{"compound": "HfMo2ReS8", "space_group": "P3m1", "system": "-3% uniaxial strain along [0001]", "method": "PBE+D3(BJ)", "density of states within about 0.4 eV of the Fermi energy [states/eV per atom]": 0.271, "DOS spin polarization near EF [%]": 12.43, "largest local magnetic moment (spin contribution) [μB]": 0.364, "strain energy [meV atom⁻¹]": 4.548, "uniaxial stress (tension positive) [GPa]": -2.555}
{"compound": "monoclinic CuGaO8W2", "space_group": "P2", "system": "-1.5% biaxial strain in the (100) plane", "method": "DFT-PBEsol", "remark": "doubtful", "hole effective mass (harmonic mean over directions) [m_e]": 1.772}
{"compound": "tetragonal Co2FeMn2", "space_group": "I4/mmm", "method": "MACE-MPA-0 (machine-learned potential)", "incompressibility [GPa]": 155}
{"compound": "θ-TaN", "space_group": "P-6m2", "system": "+2.4% biaxial strain in the (0001) plane", "method": "DFT-PBEsol", "N(EF) [states/eV per atom]": 0.036, "strain energy [meV atom⁻¹]": 30.07, "average in-plane normal stress (+ tensile, − compressive) [GPa]": 18.09}
{"compound": "trigonal InN2Tl", "space_group": "P3m1", "system": "+2% biaxial strain in the (10-10) plane", "method": "DFT-PBEsol", "strain energy [meV atom⁻¹]": 7.128, "average in-plane normal stress (+ tensile, − compressive) [GPa]": 3.742}
{"compound": "orthorhombic Si3Sn", "space_group": "Fmm2", "system": "+2% uniaxial strain along [001]", "method": "DFT (LDA)", "remark": "without LO-TO splitting", "ω_max(Γ) [cm-1]": 478}
{"compound": "Ga3P2Sb", "space_group": "P3m1", "method": "rSCAN", "remark": "doubtful: it includes the strain energy of another functional's geometry", "formation energy [eV per atom]": -0.35}
{"compound": "rhombohedral BiFeO3", "space_group": "R3c", "system": "at 10 GPa", "method": "PBEsol+U", "remark": "doubtful", "hole effective mass (harmonic mean over directions) [m_e]": 1.369}
{"compound": "rhombohedral perovskite CoLaO3", "method": "DFT-r2SCAN", "net magnetic moment μ [μB/atom]": 0.39, "expt.": "CoLaO3 (phase not stated): saturation moment per atom 0.12 μB (10 K, tensile-strained epitaxial film on LSAT(110), magnetization curve)"}
{"compound": "hexagonal AgAl2SbSn2", "space_group": "P-6m2", "system": "at 6 GPa", "method": "DFT-PBE", "unit-cell parameter a [Å]": 4.851, "lattice parameter c [Å]": 6.223, "mass density [g/cc]": 6.823, "mean nearest-neighbour distance [Å]": 2.846, "min. Sb–1NN distance [Å]": 2.800, "maximum first-shell bond length around antimony [Å]": 3.247}
{"compound": "hexagonal O6SeW", "space_group": "P6/mmm", "method": "TPSS", "density of states within about 0.4 eV of the Fermi energy [states/eV per atom]": 0.190}
{"compound": "trigonal CGeSiSn", "space_group": "P3m1", "system": "+3.6% uniaxial strain along [0001], other dimensions held", "method": "PBE+D3(BJ)", "calculated band gap [eV]": 0.00}
{"compound": "rhombohedral Al2N5Sc2Y", "space_group": "R-3m", "method": "PET-MAD-S 1.6+D3(BJ) (machine-learned potential)", "remark": "without LO-TO splitting", "ω_max(Γ) [cm-1]": 745}
{"compound": "monoclinic GePdPtSi", "space_group": "Pm", "system": "+2% biaxial strain in the (001) plane", "method": "DFT-PBEsol", "density of states within about 0.2 eV of the Fermi energy [states/eV per atom]": 0.239, "strain energy [meV atom⁻¹]": 8.399, "average in-plane normal stress (+ tensile, − compressive) [GPa]": 4.309}
{"compound": "GeSiC2", "space_group": "P3m1", "system": "+3.6% biaxial strain in the (11-20) plane", "method": "DFT-PBE", "remark": "without LO-TO splitting", "ω_max(Γ) [cm-1]": 702}
{"compound": "PbSnPF", "space_group": "Amm2", "system": "at 1 GPa", "method": "DFT (LDA)", "density of states within about 0.2 eV of the Fermi energy [states/eV per atom]": 0.255, "avg. Fermi velocity vF [10⁵ m/s]": 5.550}
{"compound": "Ge3Si", "space_group": "Cm", "system": "-1.5% biaxial strain in the (001) plane", "method": "PET-MAD-S 1.6 (machine-learned potential)", "cell volume per atom [Å3/atom]": 21.7}
{"compound": "orthorhombic Ga2SeTe3Tl2", "space_group": "Cmcm", "method": "DFT-PBEsol", "cell volume per atom [Å3/atom]": 28.5}
{"compound": "TaWS4", "system": "sheet, +3% uniaxial strain along a shortest lattice vector", "method": "DFT-PBE", "density of states within about 0.2 eV of the Fermi energy [states/eV per atom]": 0.389, "strain energy [meV atom⁻¹]": 9.817, "uniaxial stress (tension positive) [N/m]": 3.270}
{"compound": "rhombohedral C4Si5Sn", "space_group": "R3m", "system": "at 5 GPa", "method": "GFN1-xTB (tight binding)", "calculated band gap [eV]": 0.00}
{"compound": "monoclinic B4CoFe2Ni", "space_group": "Pm", "system": "+3% biaxial strain in the (010) plane, other dimensions held", "method": "DFT-PBEsol", "mean nearest-neighbour distance [Å]": 1.972, "min. Co–1NN distance [Å]": 2.122, "maximum first-shell bond length around cobalt [Å]": 2.194}
{"compound": "monoclinic MnN2Si", "space_group": "Cm", "system": "-4.5% uniaxial strain along [001], other dimensions held", "method": "DFT-PBE", "largest local magnetic moment (spin contribution) [μB]": 2.127}
{"compound": "orthorhombic FeO8Sr4W", "space_group": "Cmmm", "method": "PBE+U", "net magnetic moment μ [μB/atom]": 0.00}
{"compound": "hexagonal AsCd2I", "space_group": "P-6m2", "system": "at 1 GPa", "method": "DFT-PBE", "density of states within about 0.2 eV of the Fermi energy [states/eV per atom]": 0.228, "avg. Fermi velocity vF [10⁵ m/s]": 4.872}